Task: estimate the HISS result for an O vacancy with added F near the interface of SiO2 on the polar faces of 4H-SiC (5.0 Å into the amorphous SiO2 from interface 1, the Si face, (0001), of 4H-SiC against SiO2) (remark: one site in one model; the same calculation in HSE06 missed its lab check).
Answer: +1/0 CTL referenced to the 4H-SiC VBM 2.69 eV